compound	space group	system	theory	result
ZrVSi (zirconium vanadium silicide)	P6̄2m, No. 189	-	hybrid DFT (HSE06)	DOS within ~0.2 eV of EF 0.378 states/eV per atom; spin polarisation in the vicinity of the Fermi level -46.07 %; largest on-site spin moment 2.029 μB
Mg₂ZnCoF₈ (magnesium zinc cobalt fluoride)	P1̄, No. 2	+1.12% shear strain between [100] and [001]	DFT (r2SCAN)	largest on-site spin moment 2.766 μB; elastic strain energy 0.360 meV per atom; τ 0.911 GPa